Simulation summary

[MACE-MPA-0 (machine-learned potential)] URe₃O₁₂ (No. 229) (remark: doubtful: the cell and its end members may not have kept one structure): mixing energy relative to UO₃ and ReO₃ in the Pm3̄m structure = 79.53 meV/atom